{"formula": "trigonal InAlPSb", "sg": "P3m1", "xc": "PBE", "formation energy [eV per atom]": -0.22}
{"formula": "monoclinic Pd₄SnPbGe₂", "sg": "Pm", "case": "(1,1) superlattice", "xc": "r2SCAN", "formation energy [eV per atom]": -0.40}